First-principles data

DFT-r2SCAN run on Zn substituting for Si at the coincidence interface of Si-terminated CoSi2(111) with Ta-terminated WC-type TaN(0001), most stable site, one solute atom per 0.86 nm², matched at 7:12 surface cells, rotated by 10.9°, TaN strained by -2.2% and -2.2% (remark: an idealized interface, with no sites tried inside the TaN) finished: shortest Zn-Co distance from the solute = 2.40 Å, shortest Zn-Si distance from the solute = 2.57 Å, net atomic charge of the Zn solute (Bader) = 0.34 e, Voronoi cell volume of the Zn solute = 14.2 Å3